Simulation summary

monoclinic Ag$_{2}$CuP$_{2}$O$_{7}$ (#15) was studied in HSE, where its maximum magnitude of the atomic-sphere moment μ(Cu) equals 0.77 μ_B.
C16H20CuN4O6 (P-1) was studied in HSE, where its maximum magnitude of the atomic-sphere moment μ(Cu) equals 0.72 μ_B.
Within HSE, monoclinic Rb$_{2}$KUF$_{6}$ (#14) is found to have a maximum magnitude of the atomic-sphere moment μ(U) of 2.48 μ_B.
monoclinic Ce$_{5}$ZrN$_{6}$ (#12) was studied in HSE, where its maximum magnitude of the atomic-sphere moment μ(Ce) equals 0.89 μ_B.
Within HSE, LiCrV(PO4)2F2 (P1) is found to have a maximum magnitude of the atomic-sphere moment μ(Cr) of 2.42 μ_B and a maximum magnitude of the atomic-sphere moment μ(V) of 0.79 μ_B.
Within HSE, Cs3RbMn2Cl9 (P-3m1) is found to have a maximum magnitude of the atomic-sphere moment μ(Mn) of 4.19 μ_B.
monoclinic KCdBe$_{2}$F$_{8}$ (#12) was studied in HSE, where its maximum magnitude of the atomic-sphere moment μ(F) equals 0.42 μ_B.
trigonal NbVCl$_{6}$ (#162) was studied in HSE, where its maximum magnitude of the atomic-sphere moment μ(V) equals 2.32 μ_B and its maximum magnitude of the atomic-sphere moment μ(Nb) equals 0.48 μ_B.
Within HSE, monoclinic RbFePaO$_{5}$ (#15) is found to have a maximum magnitude of the atomic-sphere moment μ(Fe) of 3.13 μ_B.
Within HSE, orthorhombic Sr$_{2}$La$_{2}$MgMnO$_{8}$ (#25) is found to have a maximum magnitude of the atomic-sphere moment μ(Mn) of 2.57 μ_B.
hexagonal CsNb$_{6}$I$_{11}$ (#182) was studied in HSE, where its maximum magnitude of the atomic-sphere moment μ(Nb) equals 0.60 μ_B.
triclinic Ca$_{2}$FeWO$_{6}$ (#1) was studied in HSE, where its maximum magnitude of the atomic-sphere moment μ(Fe) equals 3.43 μ_B.
Within HSE, trigonal KMo(SO$_{4}$)$_{2}$ (#147) is found to have a maximum magnitude of the atomic-sphere moment μ(Mo) of 1.79 μ_B.
Fe2InCl8 (Cm) was studied in HSE, where its maximum magnitude of the atomic-sphere moment μ(Fe) equals 3.89 μ_B and its maximum magnitude of the atomic-sphere moment μ(Cl) equals 0.22 μ_B.
Within HSE, monoclinic Fe$_{3}$(PO$_{4}$)$_{2}$·8H$_{2}$O (#12) is found to have a maximum magnitude of the atomic-sphere moment μ(Fe) of 3.49 μ_B. In experiments on it, the ordered moment is 4.74 μB (vivianite, single crystal, for Fe, 4.2 K, Fe_II site at 0,0.3898,0, neutron diffraction).
monoclinic RaCo$_{2}$(PO$_{4}$)$_{2}$·H$_{2}$O (#5) was studied in HSE, where its maximum magnitude of the atomic-sphere moment μ(Co) equals 2.61 μ_B.
Within HSE, Ni3S2 (P-421m) is found to have a maximum magnitude of the atomic-sphere moment μ(Ni) of 0.90 μ_B.
Within HSE, monoclinic Sm$_{5}$V$_{2}$O$_{12}$ (#12) (remark: 4f moments left out) is found to have a maximum magnitude of the atomic-sphere moment μ(V) of 0.43 μ_B.
KFe(SO5)(SO4) (P21/m) was studied in HSE, where its maximum magnitude of the atomic-sphere moment μ(Fe) equals 3.96 μ_B and its maximum magnitude of the atomic-sphere moment μ(O) equals 0.20 μ_B.
Within HSE, Tl2HgAuCl6 (C2/m) is found to have a maximum magnitude of the atomic-sphere moment μ(Au) of 0.44 μ_B.
orthorhombic Li$_{2}$NiMn$_{2}$O$_{6}$ (#64) was studied in HSE, where its maximum magnitude of the atomic-sphere moment μ(Mn) equals 2.64 μ_B and its maximum magnitude of the atomic-sphere moment μ(Ni) equals 1.67 μ_B.
MnF4 (I41/a) was studied in HSE, where its maximum magnitude of the atomic-sphere moment μ(Mn) equals 2.41 μ_B.
Within HSE, hexagonal NH$_{4}$Fe(HPO$_{3}$)$_{2}$ (#186) is found to have a maximum magnitude of the atomic-sphere moment μ(Fe) of 4.12 μ_B.
orthorhombic Ag$_{3}$CrF$_{7}$ (#65) was studied in HSE, where its maximum magnitude of the atomic-sphere moment μ(Cr) equals 2.40 μ_B, its maximum magnitude of the atomic-sphere moment μ(Ag) equals 0.32 μ_B and its maximum magnitude of the atomic-sphere moment μ(F) equals 0.12 μ_B.